Simulation summary

We ran r2SCAN on Sb substituting for Ge (next to 3 Co and 6 Ti) in Ti$_3$Co$_3$Ge$_2$Si [P3, trigonal] (substitution level 1/6) and found that its substitution energy is 0.93 eV. We ran rVV10 on I substituting for Te in Hf$_2$S$_2$SeTe [P3m1, trigonal] (substitution level 1/4) and found that its substitution energy is -0.44 eV. When Cu substituting for Zn (site 2 of 2) in MgZn$_2$O$_3$ [R3, rhombohedral] (substitution level 1/8) is calculated with PBE (remark: doubtful: it includes the strain energy of another functional's geometry), the substitution energy is 2.80 eV. When P substituting for O (site 1 of 2) in HfZrGe$_2$O$_8$ [I$\bar{4}$, tetragonal] (substitution level 1/16) is calculated with revTPSS (remark: doubtful: it includes the strain energy of another functional's geometry), the substitution energy is 7.14 eV.